Computed values

harmonic transition-state theory on r2SCAN+rVV10//rev-vdW-DF2 gives the reaction RhCl(CO)2* + H* → Rh(CO)2* + HCl* on Rh(111) (remark: the same calculation in rev-vdW-DF2 missed its lab check on barriers; a ligand is bound by another atom than usual; no saddle, and the path may rise further; the slab's lower magnetic state isn't used) a log10 of the reverse rate coefficient in s⁻¹ per surface site at 300 °C, for unit coverages of the reacting species of 9.5.
harmonic transition-state theory on rev-vdW-DF2 gives reaction of adsorbed Co(tmeda)Cl2 with adsorbed SiCl3 to give adsorbed Co(tmeda)Cl and adsorbed SiCl4 on Co/Si-terminated CoSi2(110) (tmeda: tetramethylethylenediamine) (remark: this method missed its lab check on barriers; only an estimate, as no saddle converged; further bonds break past the saddle) a log10 of the reverse rate coefficient in s⁻¹ per surface site at 300 °C, for unit coverages of the reacting species of 13.1.
harmonic transition-state theory on rev-vdW-DF2 predicts that the dissociation of adsorbed CH2C(O)CHCCH into adsorbed CH2CCHCCH and O on Al/Ir-terminated IrAl(110) with 11.7 preadsorbed Al atoms per nm² (A = 1.02 nm²) (remark: this method missed its lab check on clean surfaces' barriers; the surface itself rearranges; an adsorbed state may be short-lived) has a log10 of the reverse rate coefficient in s⁻¹ per surface site at 300 °C, for unit coverages of the reacting species of -4.6.
harmonic transition-state theory on RPBE//rev-vdW-DF2 predicts that SiCl3I(ads) → SiCl3(ads) + I(ads) on NiSi(010) (Ni/Si termination, b < a < c) has a log10 of the reverse rate coefficient in s⁻¹ per surface site at 300 °C, for unit coverages of the reacting species of -1.3 and a log₁₀ of the surface reaction probability per collision from the gas phase at 300 °C of -11.6.
harmonic transition-state theory on optB88-vdW//rev-vdW-DF2 predicts that the reaction HCHO* → HCO* + H* on Ru(0001) precovered with 0.6 cymene per nm² (1.59 nm² cell, cymene: p-cymene) (remark: the same calculation in rev-vdW-DF2 missed its lab check on clean surfaces' barriers; an adsorbed state may be short-lived) has a log10 of the reverse rate coefficient in s⁻¹ per surface site at 300 °C, for unit coverages of the reacting species of 9.0.
harmonic transition-state theory on optB88-vdW//rev-vdW-DF2 gives MoOCl3* → MoOCl2* + Cl* on Si-terminated Mo3Si(110) with 17.7 Si/nm² preadsorbed (A = 1.35 nm²) (remark: the same calculation in rev-vdW-DF2 missed its lab check on clean surfaces' barriers; the surface itself rearranges; the layer rearranges into a higher form than its reference, and a lower one may exist; the search may have missed a lower arrangement of the layer; only an estimate, as no saddle converged) a log10 of the reverse rate coefficient in s⁻¹ per surface site at 300 °C, for unit coverages of the reacting species of 7.9 and a log₁₀ of the surface reaction probability per collision from the gas phase at 300 °C of 0.0.
harmonic transition-state theory on RPBE//rev-vdW-DF2 gives the reaction Mo(PhEt)2* + O* → Mo(cyclo[C(CHCH3)CHCHCHCHCH])(PhEt)* + OH* on Mo(110) (PhEt: ethylbenzene) (remark: an adsorbate's ring lies on the surface, and has nearly left its metal) a log10 of the reverse rate coefficient in s⁻¹ per surface site at 300 °C, for unit coverages of the reacting species of -8.3.
harmonic transition-state theory on optB88-vdW//rev-vdW-DF2 gives the formation of SiH3* and Cl* from SiH3Cl* on the Co/Si-terminated CoSi(100) slab with PF3 preadsorbed at a surface density of 4.3 nm⁻² (A = 1.17 nm²) (remark: the same calculation in rev-vdW-DF2 missed its lab check on clean surfaces' barriers) a log10 of the reverse rate coefficient in s⁻¹ per surface site at 300 °C, for unit coverages of the reacting species of 5.1 and a base-10 logarithm of the reaction probability per incident gas molecule at 300 °C, if not blocked by the layer of -2.0.
harmonic transition-state theory on RPBE//rev-vdW-DF2 gives the reaction Mo(cyclo[CCHCHCHCH])(Cp)* → Mo(Cp)* + cyclo[CCHCHCHCH]* on Mo/N-terminated β-Mo2N(001) (remark: the saddle has no imaginary mode on a rigid slab; the barrier may be too low, as DFT didn't follow the whole path; the barrier may be far too high, as the path may not begin at the reactant's lowest pose) a log10 of the reverse rate coefficient in s⁻¹ per surface site at 300 °C, for unit coverages of the reacting species of 1.2.
harmonic transition-state theory on RPBE//rev-vdW-DF2 gives CO2* → CO* + O* on Ir(111) precovered with 3.9 × 10¹⁴ CO cm⁻² (A = 1.03 nm²) a log10 of the reverse rate coefficient in s⁻¹ per surface site at 300 °C, for unit coverages of the reacting species of 1.3 and a base-10 logarithm of the reaction probability per incident gas molecule at 300 °C, if not blocked by the layer of -16.3.
harmonic transition-state theory on rev-vdW-DF2 gives the reaction Si2H6* → SiH3SiH2* + H* on Si-terminated tetragonal WSi2(112) precovered with 8.0 Cl per nm² (1.24 nm² cell) (remark: this method missed its lab check on clean surfaces' barriers; the surface itself rearranges; the layer rearranges into a lower form than its reference; the layer rearranges into a higher form than its reference, and a lower one may exist; the layer has a lower arrangement that the search missed; the saddle has no imaginary mode on a rigid slab; may include a further rebuilding of the surface) a log10 of the reverse rate coefficient in s⁻¹ per surface site at 300 °C, for unit coverages of the reacting species of 11.6.
harmonic transition-state theory on rev-vdW-DF2 predicts that the reaction Al(EtCp)(CH3)* → Al(EtCp)* + CH3* on Al-terminated Ni2Al3(10-11) (remark: this method missed its lab check on barriers; the barrier may be too low, as DFT didn't follow the whole path) has a log10 of the reverse rate coefficient in s⁻¹ per surface site at 300 °C, for unit coverages of the reacting species of 5.7.
harmonic transition-state theory on r2SCAN+rVV10//rev-vdW-DF2 gives SiH2I2* → SiHI2* + H* over Si-terminated TaSi2(10-12) in the presence of 7.9 CH3O per nm² (A = 1.53 nm²) (remark: the same calculation in rev-vdW-DF2 missed its lab check on clean surfaces' barriers; the surface itself rearranges; the layer rearranges into a lower form than its reference; the layer has a lower arrangement that the search missed; counts from the reactant's rearranged layer; the top may be too high, as its layer is in a higher form than the reactant's; the search may have missed a lower arrangement of the layer; may include a further rebuilding of the surface) a log10 of the reverse rate coefficient in s⁻¹ per surface site at 300 °C, for unit coverages of the reacting species of -2.0.
harmonic transition-state theory on rev-vdW-DF2 gives the reaction Al(CH3CH(CH2)CH3)(MeCp)* → Al(CH3CH(CH2)CH3)* + (MeCp)* on Al-terminated D023-ZrAl3(110) (remark: this method missed its lab check on barriers; no saddle, as the path falls straight to the products) a log10 of the reverse rate coefficient in s⁻¹ per surface site at 300 °C, for unit coverages of the reacting species of 10.2.
harmonic transition-state theory on optB88-vdW//rev-vdW-DF2 predicts that the surface step TiBr4* + H* → TiBr3* + HBr* on the Si/Ti-terminated (131) surface of C54 TiSi2, indexed with a < b < c (remark: the same calculation in rev-vdW-DF2 missed its lab check on barriers; the path's real top is probably higher; probably too high; only an estimate, as no saddle converged) has a log10 of the reverse rate coefficient in s⁻¹ per surface site at 300 °C, for unit coverages of the reacting species of 9.0.
harmonic transition-state theory on rev-vdW-DF2 predicts that the elementary step Hf(NH3)Br2* → Hf(NH3)Br* + Br* at the Hf/N-terminated (100) surface of HfN (remark: this method missed its lab check on barriers; a lower minimum than the products' lies just after the saddle) has a log10 of the reverse rate coefficient in s⁻¹ per surface site at 300 °C, for unit coverages of the reacting species of 11.9.